Simulation summary

## InGaZnO4 (P2/m, no. 10), Zn_Ga–Zn_Ga, Ga and Zn ordered in rows, charge -1, spin 1/2, about Cs symmetry, nucleus: Ga with 5 O at 1.88 to 2.03 Å, 4.0 Å from the atom with the most spin, mean of 2 alike
r²SCAN on HSE06 geometries results
remark: the isotropic part lacks core polarization; in a test radical the isotropic part was over 25% off the all-electron value
A_iso(⁶⁹Ga): -8.62 MHz
⁶⁹Ga anisotropic hyperfine parameter b (A∥ = a + 2b): 0.55 MHz

## α-cristobalite SiO2(101) with a single-silanol density of 4.9 nm⁻², gain peak (mostly the scissor of CH2 bonded to C and Si) in the infrared difference spectrum (after less before, reacting groups only, field normal to the surface, 20 cm-1 line width) of the step O-H* + Si(nPr)Cl3 → O-Si(nPr)Cl2* + HCl, simulation cell of 1.6 nm²
r²SCAN+rVV10 results
remark: not checked against measurements; the product may have lower forms
IR intensity gain per cell, expressed as a single line of equal peak height: 3.1 km/mol